DFT results

hexagonal Ca₅Mg(112̄0) surface (P6̄m2), film 7.6 angstroms in thickness | AM05 (remark: doubtful: it includes the strain energy of another functional's geometry) | surface energy 0.7 J/m²
hexagonal CaNi₃Si₂ (P6/mmm), neutral N interstitial, supercell size: 36 atoms | TM | density of states within about 0.4 eV of the Fermi level 0.512 states/eV per atom
hexagonal Zr₅Pb₃ (P6₃/mcm), neutral Pb on the Zr site (5-fold site), Pb-rich environment, 32 atoms per supercell | vdW-DF-C09 (remark: doubtful: it includes the strain energy of another functional's geometry) | defect formation energy 1.2 eV
Ni6SnSe2 (I4mm), (100) surface, 5.5 Å film | HSE06 hybrid DFT | calculated band gap 0.0 eV